Calculated properties

Formula  Space group  System  Functional  Result
MgScGaO4  R3m  +3% uniaxial strain along [0001]  DFT (LDA)  energy difference ΔE with respect to the unstrained lattice 5.627 meV per atom; uniaxial stress (tension positive) 5.534 GPa
hexagonal Co1 Cu1  P63/mmc, hexagonal  -  DFT (LDA)  magnetic moment 0.72 μ_B/atom